{"formula": "PtICl", "sg": "Pc", "xc": "r2SCAN+D4", "enthalpy of formation [eV/atom]": -0.34}
{"formula": "Li3BaCuSe3", "sg": "R3m", "xc": "DFT-HSE06", "calculated minimum direct energy gap [eV]": 2.65}
{"formula": "Fe3VSi2", "sg": "P-3m1, trigonal", "xc": "DFT-r2SCAN", "density [g/cm^3]": 7.05, "energy relative to competing phases [meV atom⁻¹]": 12, "E_coh [eV/atom]": 4.99, "DOS(E_F) [per eV per atom]": 0.35}
{"formula": "NiK2H7", "sg": "R-3m, rhombohedral", "xc": "DFT-PBE", "atomic volume [Å³ per atom]": 13.5}
{"formula": "CoLiSbO4", "sg": "P4122, tetragonal", "xc": "r2SCAN+U", "enthalpy of formation [eV/atom]": -1.75}
{"formula": "PbK9", "sg": "P63/m, hexagonal", "xc": "DFT-r2SCAN", "total magnetic moment per atom [Bohr magnetons per atom]": 0.08}
{"formula": "BaGe2", "sg": "P-3m1", "xc": "DFT-r2SCAN", "density [g/cm^3]": 5.60, "energy relative to competing phases [meV atom⁻¹]": 26, "E_coh [eV/atom]": 3.87, "DOS(E_F) [per eV per atom]": 0.10, "measured": "BaGe2 (orthorhombic BaSi2 type, Pnma): density 5.14 g/cm³"}
{"formula": "NaN2", "sg": "P4/mmm, tetragonal", "xc": "DFT-r2SCAN", "atomic volume [Å³ per atom]": 12.6}
{"formula": "FeK2Se2", "sg": "Ibam, orthorhombic", "xc": "DFT-r2SCAN", "total magnetic moment per atom [Bohr magnetons per atom]": 0.00}
{"formula": "Fe2BaS3", "sg": "Cmcm, orthorhombic", "xc": "DFT-HSE06", "calculated minimum direct energy gap [eV]": 2.14}
{"formula": "YTbCl6", "sg": "P-6, hexagonal", "xc": "DFT-HSE06", "remark": "4f levels left out", "calculated minimum direct energy gap [eV]": 5.36}
{"formula": "EuB2", "sg": "P6/mmm, hexagonal", "xc": "DFT-r2SCAN", "shear elastic modulus [GPa]": 88, "modulus of elasticity [GPa]": 213}
{"formula": "Ba5OTe4", "sg": "P4/nmm, tetragonal", "xc": "DFT-HSE06", "calculated minimum direct energy gap [eV]": 2.41}
{"formula": "AlOHF2", "sg": "P1, triclinic", "xc": "DFT-r2SCAN", "shear elastic modulus [GPa]": 72, "modulus of elasticity [GPa]": 157}
{"formula": "CsTe", "sg": "Immm", "xc": "DFT-r2SCAN", "density [g/cm^3]": 3.65, "energy relative to competing phases [meV atom⁻¹]": 31, "E_coh [eV/atom]": 2.53}
{"formula": "NaSbF6 (sodium hexafluoroantimonate)", "sg": "Fm-3m, cubic", "xc": "DFT-PBE", "calculated VBM–CBM gap [eV]": 4.93}